Q: What does DFT-PBEsol give for rhombohedral Ti<sub>2</sub>AlN (R-3m, rhombohedral)?
A: The electron-phonon resistivity at 300 K is 21.3 micro-ohm cm.
As measured, Ti2AlN (211 MAX phase, P63/mmc) has a resistivity of 34.3 μΩ cm (300 K, sample b, residual resistivity ratio 2.8).

Q: What does MACE-MPA-0 (machine-learned potential) give for hexagonal YCu<sub>2</sub>Al<sub>3</sub> (P6/mmm, hexagonal) (sheared by +3% between the [0001] and [11-20] axes)?
A: The E(ε) − E(0) is 3.542 meV per atom and the shear component of the stress tensor is 2.249 GPa.

Task: estimate the revTPSS result for TaIr3Al2 (P4/mmm).
Answer: atomic volume 14.1 A^3/atom

Q: What does HSEsol give for hexagonal Y<sub>3</sub>PdAl<sub>3</sub>Si<sub>2</sub> (P-62m, hexagonal)?
A: The atomic volume is 18.9 A^3/atom.